Calculated properties

formula	case	method	remark	initial-state In 1s core-level binding energy shift relative to the In average in the defect-free film [eV]	initial-state In 1s core-level shift (CLS) from the same atom's binding energy in the pristine structure [eV]
melt-quenched amorphous InGaZnO4 (quench rate 270 K/ps)	In atom (bonded to 6 O; 3.39 Å from the defect) at interstitial H (charge -1; as H on metal; nearest metals Ga at 1.7 Å, Ga at 1.8 Å, Ga at 2.5 Å, In at 2.8 Å and Ga at 3.2 Å)	r2SCAN	not checked against measurements; a learned potential made the glass; usually not the lowest form at this charge; includes a lasting rearrangement of the glass; without the cell's charged background, about 0.2 eV higher per unit of positive charge; with the core hole its sign may differ	-0.07	-0.14